Calculations on α-In$_2$Se$_3$-type GaInS$_2$Se monolayer, atomic planes S/Ga/Se/In/S from bottom to top (relaxed from a polar start, fourfold metal below and sixfold above) with r2SCAN+rVV10 (remark: not checked against measurements; another form is lower than the polar one) yield a thickness d (outermost atomic plane to outermost atomic plane) of 6.28 angstrom, a height of the middle anion above the metals' mean of 0.274 angstrom, an out-of-plane dipole moment per unit area P_2D (positive upward) of -13.79 pC/m and an electrostatic potential jump across the slab, top minus bottom vacuum of -1.558 V.
Calculations on monolayer TaOBrI in the NbOI$_2$ structure, Br on the upper side and I on the lower side (relaxed from a polar start) with r2SCAN+rVV10 (remark: not checked against measurements; it has no polar well) yield a thickness d (outermost atomic plane to outermost atomic plane) of 4.43 angstrom and an electrostatic potential jump across the slab, top minus bottom vacuum of -0.609 V.